Computed values

Calculations on the surface reaction CH₃CHCH₂* → CH₂CHCH₂* + H* over IrSi(011), Si-terminated, axes b < a < c, with a preadsorbed Si density of 15.3 per nm² (A = 1.57 nm²) with r2SCAN+rVV10//rev-vdW-DF2 (remark: not checked against measurements; the surface itself rearranges; an adsorbed state may be short-lived; the layer is metastable) yield a reaction energy with each species adsorbed separately of -0.15 eV. Calculations on an O atom (bonded to 3 Ga and 1 Zn; 2.61 Å from the defect) at an O vacancy (charge 0; the missing O was bonded to 2 Ga and 1 Zn; nearest metals Ga at 1.6 Å, Zn at 1.7 Å, Ga at 2.2 Å, Ga at 2.6 Å and In at 3.3 Å) in amorphous phase of In-Ga-Zn-O with 1:4:1 cation stoichiometry with r2SCAN (remark: not checked against measurements; a learned potential made the glass; with the core hole its sign may differ) yield an initial-state O 1s core-level shift (CLS) from the mean O binding energy in the defect-free film of 0.08 eV and an initial-state chemical shift of the O 1s XPS binding energy from the same atom's defect-free value of 0.19 eV. With BEEF-vdW on rev-vdW-DF2 geometries, we obtain for an ordered monolayer of the carboxylic acid C12H22O2 (R-COOH → RCOO* + ½ H2, R = undec-10-enyl) on clean Co(0001) (grafting density 4.76 molecules/nm², 1 per simulation cell) (remark: not checked against measurements; uncertain by about 0.2 μB) a Δμ_spin of the ferromagnetic slab (coated − uncoated) of 0.0 μB per molecule. Calculations on F on O's site next to Ti on Hf's site in monoclinic HfO2 (space group P21/c) (on the O site with 3 Hf neighbours at a mean 2.08 Å, net spin 0 μB at charge +1 and 1 μB at charge 0, in a metastable form at charge 0) with HISS (remark: such values missed their lab check) yield a classical (Franck-Condon) emission energy for radiative electron capture at charge +1 of 1.85 eV and an E_abs for electron photoemission to the conduction band from q = 0 (vertical) of 4.25 eV. Calculations on the band of the O-H stretch of weakly hydrogen-bonded OH bonded to Si (mixed with the O-H stretch of OH bonded to Si; one mode per cell) at the reacting site after the step B-O-H* + HfCl4 → B-O-HfCl3* + HCl (earlier: BCl3 binds at O-H and loses Cl as HCl, then H2O replaces the grafted group's Cl with OH, releasing HCl (twice)) on alpha-cristobalite SiO₂ (101) surface carrying 4.9 × 10¹⁴ single silanols/cm² (simulation cell of 1.6 nm²) with rev-vdW-DF2 (remark: such values missed their lab check in r2SCAN+rVV10; the product may have lower forms) yield a harmonic vibrational frequency of 3628 cm^-1. Calculations on a defect pair of a substitutional platinum dopant and a substitutional sulfur dopant in c-Si (spin magnetic moments of 0 and 1 μB in charge states +2 and +1, respectively) with HSE06 + one-dimensional multiphonon theory (remark: such values missed their lab check badly, and real capture can be far faster) yield a hole-capture cross section of the +1 charge state at room temperature, direct multiphonon process of 6e-17 cm², a hole-capture cross section of the +1 charge state at 150 K, direct multiphonon process of 1e-17 cm², a hole-capture cross section of the +1 charge state at 450 K, direct multiphonon process of 1.3e-16 cm², a direct multiphonon hole capture coefficient at room temperature for the defect in charge state +1 of 9.3e-10 cm³/s and an apparent activation energy E_σ for hole capture at charge +1, from the cross-section near 300 K of 0.06 eV. Calculations on polar o-phase Hf₀.₅Zr₀.₅O₂ (Pca2_1) doped with La on 6.25% of cation sites, with 1.56% of the O sites vacant for charge compensation and a further 3.12% vacant uncompensated (fully relaxed, one Hf₁₅Zr₁₅La₂O₆₁ SQS, uniform switching through the tetragonal P4_2/nmc structure) with r2SCAN+rVV10 (remark: the tetragonal structure is distorted) yield a V‡ per cation site of 34.17 Å^3 and a theoretical VBM–CBM gap (at the transition state) of 1.0 eV. With PBEsol + non-self-consistent spin-orbit coupling on rescaled r2SCAN geometries, we obtain for an unsupported 0.71-nm-thick nanosheet with (0001) faces, made of hexagonal tungsten carbide WC (space group P-6m2) (ordered array of 6.8 chlorine adatoms per nm² on the upper face of 5 atomic layers ending in tungsten on both sides) a DOS at E_F per conductor atom of 0.440 states/(eV atom).